Computed values

| Compound | Space group | Method | Enthalpy of formation [eV per atom] |
|---|---|---|---|
| Al4HfNa | Pm, No. 6 | PET-MAD-S 1.6 (machine-learned potential) | 0.02 |
| In2Pb3O5F2 | I4/mmm, No. 139 | DFT-PBEsol | -1.52 |